Simulation summary

## Sn2ZrPbO6 [P4mm]
DFT-r2SCAN results
remark: doubtful
hole mass (harmonic mean over directions): 0.793 m_e